- a Ga vacancy with added H near the interface of Al2O3 on GaN(0001), 3.4 Å into the GaN from interface 1, the Ga face, (0001), of GaN against Al2O3: HSE06 (remark: one site in one model; this method missed its lab check) A_iso(14N) of the atom with the highest spin population, q = +1 34.1 MHz